{"formula": "chd adsorbed on Ir(111) precovered with 1.9 hfac per nm²", "case": "1.61 nm² cell, chd: 1,3-cyclohexadiene, hfac: hexafluoroacetylacetonate", "xc": "rev-vdW-DF2", "remark": "this method missed its lab check on clean surfaces", "adsorption energy, with more negative values meaning stronger binding [eV]": -2.50}
{"formula": "adsorbed 1,3-cyclohexadiene on Ru(0001) at a C2H5 precoverage of 4.9 nm⁻²", "case": "1.02 nm² cell, chd: 1,3-cyclohexadiene", "xc": "optB88-vdW//rev-vdW-DF2", "remark": "the same calculation in rev-vdW-DF2 missed its lab check on clean surfaces; the layer has a lower arrangement that the search missed; the search may have missed a lower arrangement of the layer", "adsorption energy, with more negative values meaning stronger binding [eV]": -0.83, "ΔΔE_ads vs. clean surface (positive = weaker binding) [eV]": 1.46}
{"formula": "iPrOH adsorbed on GaN(0001), with NH2 on three in four of the top Ga atoms and NH3 on the rest", "case": "coverage 0.95 per nm², intact", "xc": "RPBE-D3//r2SCAN+rVV10", "remark": "not checked against measurements; the slab has an unscreened polarization field", "Ead (negative values indicate attraction to the surface) [eV]": -0.44}
{"formula": "Si3H8 on Co/Si-terminated CoSi(100) + 0.6 iPr-dad/nm² precoverage", "case": "1.56 nm² cell, iPr-dad: 1,4-diisopropyl-1,4-diazabutadiene", "xc": "rev-vdW-DF2", "remark": "this method missed its lab check on clean surfaces; an adsorbate has partly split; an adsorbed state may be short-lived; it may split as it lands", "adsorption energy, with more negative values meaning stronger binding [eV]": -3.52}